First-principles data

Calculations on C12H11Br2CuN3 (P21) with r2SCAN+rVV10 yield a shear modulus of elasticity of 4.6 GPa, an elastic modulus (E) of 12.3 GPa, a Poisson coefficient of 0.33, a density of 2.21 g/cm^3, a bulk modulus B of 11.6 GPa and a universal elastic anisotropy (AU) of 1.5.
Calculations on Zn3CoBa (Pm-3m) with DFT (r2SCAN) yield a shear modulus of elasticity of 28.3 GPa, an elastic modulus (E) of 73.3 GPa, a Poisson coefficient of 0.30, a density of 6.18 g/cm^3, a bulk modulus B of 60.3 GPa and a universal elastic anisotropy (AU) of 2.1.
With DFT (r2SCAN), we obtain for Ag3PtF7 (Cm) a shear modulus of elasticity of 10.1 GPa, an elastic modulus (E) of 28.2 GPa, a Poisson coefficient of 0.40, a density of 6.80 g/cm^3, a bulk modulus B of 47.3 GPa and a universal elastic anisotropy (AU) of 2.4.
Calculations on C6H6S6 (P21/c) with r2SCAN+rVV10 yield a shear modulus of elasticity of 6.7 GPa, an elastic modulus (E) of 17.3 GPa, a Poisson coefficient of 0.29, a density of 1.89 g/cm^3, a bulk modulus B of 13.9 GPa and a universal elastic anisotropy (AU) of 2.2.